| Crystal | Symmetry | Method | Remark | Magnetization M [μB/atom] |
|---|---|---|---|---|
| CaMo<sub>2</sub>O<sub>4</sub> | No. 119 | r²SCAN | - | 0.00 |
| GdSbBr<sub>6</sub> | No. 5 | r2SCAN+rVV10 | the magnetic order is undecided | 0.88 |
| Ca<sub>6</sub>Si<sub>2</sub>O | No. 14 | r2SCAN+rVV10 | - | 0.00 |
| Ba<sub>7</sub>PbBi<sub>2</sub>O<sub>2</sub> | No. 139 | r²SCAN | - | 0.00 |
| Ir<sub>2</sub>Al | No. 62 | r²SCAN | - | 0.00 |
| η-Mo<sub>3</sub>Ni<sub>3</sub>C | - | revTPSS | - | 0.00 |
| Pd<sub>6</sub>AuZn | No. 12 | r²SCAN | - | 0.00 |
| Mn<sub>3</sub>ZnN antiperovskite | - | r²SCAN | - | 0.00 |
| Nb<sub>3</sub>B<sub>4</sub> | No. 71 | r2SCAN+rVV10 | - | 0.00 |
| Pt<sub>15</sub>SiB<sub>16</sub> | No. 8 | r²SCAN | - | 0.00 |
| rubidium metaarsenite | No. 57 | r²SCAN | - | 0.00 |
| Co21In2B6 | Fm-3m | r²SCAN | - | 0.99 |